DFT results

MgHg2Zn2Te5 (R3m) / PET-OMAD-S (machine-learned potential) / Hill shear modulus: 13.84 GPa / Hill-averaged Young's modulus: 37.34 GPa / elastic constant C$_{11}$: 62.41 GPa / elastic constant C$_{12}$: 31.14 GPa / elastic constant C$_{13}$: 27.92 GPa / elastic constant C$_{33}$: 72.82 GPa
MgZn$_2$O$_3$ (Amm2), Fe$_{\mathrm{Zn}}$ (site 3 of 4), 1 in every 8 substituted / r²SCAN+rVV10 / a-axis length: 4.324 Å / lattice parameter b: 3.471 Å / unit-cell edge length c: 17.84 Å / ⟨d$_{NN}$⟩ (dopant site, 5-fold coordination): 2.074 Å / relative change in volume per atom: 0.448 %
L12 TaRh$_3$ / MS-PBEl / DOS within ~0.4 eV of E$_F$: 0.499 states/eV per atom
La$_7$Bi$_3$N$_2$(0 1 0) surface (Cmmm), slab thickness = 12.7 Å / HSE06 hybrid DFT / computed bandgap energy: 0.00 eV
Y$_2$RhAl$_4$Ge$_2$(1 0 0) surface (I4/mmm), slab thickness = 6.2 Å / HSE06 hybrid DFT / DOS within ~0.2 eV of E$_F$: 0.370 states/eV per atom
magnesium boronitride(1 1 0) surface (P4/mmm), slab thickness = 4.4 Å / HSE12s / computed E$_g$ (direct): 2.375 eV
HfZrCoAs(0 0 1) surface (P2$_1$/m), slab thickness = 14.0 Å / GGA-PBEsol / specific surface energy: 1.95 J m-2
WMo2CrN4 (P3m1) / GGA-PBEsol / bulk modulus: 382 GPa
La$_2$PbO$_5$ (Pbam) / HISS / m$_h$* (harmonic average over directions): 1.572 m₀ / Hill shear modulus: 68.49 GPa / Hill-averaged Young's modulus: 179.7 GPa / maximum zone-centre vibrational frequency of the computational cell: 588.3 cm⁻¹ / Poisson's ratio (Hill): 0.312 / isotropic aggregate V$_P$: 5.443 km s⁻¹
PdAgS$_4$(0 1 0) surface (P2/c), slab thickness = 3.9 Å / r2SCAN meta-GGA / ⟨d$_{NN}$⟩: 2.155 Å / slab thickness d between the centres of the outermost atoms: 2.720 Å / smallest interatomic separation: 2.046 Å
Y$_2$ZrIr$_3$(10$\bar{1}$0) surface (P6$_3$/mmc), slab thickness = 9.8 Å / HSEsol / DOS within ~0.2 eV of E$_F$: 0.536 states/eV per atom
BaCuBi (P$\bar{6}$m2), Cd$_{\mathrm{Cu}}$, 1 in every 8 substituted / vdW-DF2 / DOS within ~0.4 eV of E$_F$: 0.365 states/eV per atom
KRuPb$_2$O$_6$(0 1 0) surface (P2$_1$/c), slab thickness = 6.3 Å / HSEsol (remark: doubtful: it includes the strain energy of another functional's geometry) / specific surface energy: 0.35 J m-2
Cd4SSeTe2 (Pmm2), neutral Te vacancy, 32-atom cell / HSE06@PBE / computed maximum gap around the Fermi energy: 1.670 eV / computed highest occupied to lowest unoccupied eigenvalue gap: 1.670 eV
MgNbPt2 (P4/mmm), (110) surface, 10.1 Å film / r2SCAN meta-GGA / DOS within ~0.2 eV of E$_F$: 0.579 states/eV per atom
Li2FeBr4 (Cmmm), Ga substituting for Fe, 1 in 4 / MACE-MPA-0 (machine-learned potential) / substitution energy: -0.67 eV
RuAl$_2$ (I4/mmm), Si$_{\mathrm{Ru}}$, 1 in every 9 substituted / r²SCAN+rVV10 / substitution energy: 3.99 eV
Ga2Al5N7 (C2/m) / DFT-LDA (remark: doubtful) / m$_h$* (harmonic average over directions): 0.797 m₀
MgYSc$_2$O (P4/mmm) / r2SCAN meta-GGA / a-axis length: 4.521 Å / unit-cell edge length c: 4.778 Å
Fe$_2$CoPt (I$\bar{4}$m2), Fe$_{\mathrm{Pt}}^{0}$, supercell of 36 atoms / r²SCAN+rVV10 / DOS within ~0.4 eV of E$_F$: 0.672 states/eV per atom / spin polarisation of the electronic states near the Fermi level: -61.98 % / largest atomic spin magnetic moment: 3.180 μB
YIrGa (Pnma), (001) surface, 11.5 Å film / HSE03 (remark: doubtful: it includes the strain energy of another functional's geometry) / specific surface energy: 1.55 J m-2
MgAu$_8$Al$_2$ (P$\bar{1}$), Mg$_{\mathrm{i}}^{0}$, relative to the pure elements, supercell of 33 atoms / SevenNet-l3i5 (machine-learned potential) / E$_f$: -0.75 eV
GaAl$_5$(11$\bar{2}$0) surface (P$\bar{6}$m2), slab thickness = 4.3 Å / r2SCAN meta-GGA (remark: doubtful) / DOS within ~0.2 eV of E$_F$: 0.415 states/eV per atom
TaMoSe4, Sb substituting for Se (next to 3 Ta) in a sheet, 1 in 24 / PET-OMat-S (machine-learned potential) / substitution energy: 2.14 eV
ordered In$_{0.25}$Ga$_{0.75}$P$_{0.75}$As$_{0.25}$(11$\bar{2}$0) surface (R3m), slab thickness = 7.9 Å / HSE06 hybrid DFT / electron affinity (EA): 3.79 eV
BaPt$_4$In$_6$(0 0 1) surface (I$\bar{4}$2m), slab thickness = 5.0 Å / optB88-vdW / vacuum work function: 4.04 eV
mercury pyroantimonate (Fd$\bar{3}$m), V$_{\mathrm{Hg}}^{0}$, relative to the pure elements, supercell of 44 atoms / DFT-LDA (remark: doubtful: it includes the strain energy of another functional's geometry) / E$_f$: 3.84 eV
SrPdF$_6$(11$\bar{2}$0) surface (R$\bar{3}$m), slab thickness = 3.6 Å / r²SCAN+rVV10 / computed bandgap energy: 2.48 eV
Cu$_2$CdGeS$_3$Te (Cm), Cl$_{\mathrm{S}}$ (site 1 of 2), 1 in every 12 substituted / r2SCAN meta-GGA / substitution energy: 0.32 eV
BaIrRhP$_2$(1 0 0) surface (I$\bar{4}$m2), slab thickness = 3.9 Å / HSE06 hybrid DFT / computed bandgap energy: 0.00 eV
RbLi2F3 (Immm), (100) surface, 9.6 Å film / r2SCAN meta-GGA / ionization potential: 7.17 eV
Co$_2$NiAgAl$_4$(1 0 0) surface (Cmmm), slab thickness = 9.1 Å / GGA-PBEsol / vacuum work function: 4.09 eV